First-principles data

According to ωB97X-D3(BJ), gaseous GeEt⁻ (triplet, anion of: ethylgermanium) has a zero point energy (ZPE) of 1.730 eV, a lowest harmonic vibrational frequency of 216 cm-1 and a highest harmonic vibrational frequency of 3094 cm-1.
At the ωB97X-D3(BJ) level, gaseous PdH(acac)⁻ (doublet, anion of: (acetylacetonato)hydridopalladium) shows a zero point energy (ZPE) of 3.206 eV.